Simulation summary

[r2SCAN+rVV10 with HSE06 band edges] Ag2CdSnSe2S2 (Fmm2), V_{Ag} defect, in the growth that favours it most: formation energy with Fermi level at valence band top (charge +1) = 1.00 eV, formation energy with Fermi level at valence band top (charge 0) = 0.88 eV, formation energy with Fermi level at valence band top (charge -1) = 0.92 eV
[DFT-HSE06] Tl3BiCl6 (P4_2/m), (110) surface, half a layer of Tl termination above Cl, from the bulk band edges: electron affinity = 2.9 eV
[DFT-HSE06] Cd4TeSe2S (I-42m), F_{Te} defect: transition level above valence band (+1/0) = 1.54 eV, transition level below conduction band (+1/0) = 0.02 eV
[DFT-r2SCAN] MgPd2PtO6 (Cmmm), (001) surface, Pd2O2 termination above MgPtO4: work function = 4.9 eV